DFT results

| compound | symmetry | method | calculated least direct gap [eV] |
|---|---|---|---|
| GeO | P2₁2₁2₁ | HSE06 | 1.67 |
| Zn₄BeS₅ | I4̄ | HSE06 | 3.88 |
| Ca₂AlO₃Br | P4/nmm | HSE06 | 6.24 |
| Sr4ZrN4 | P-1 | HSE06 | 1.88 |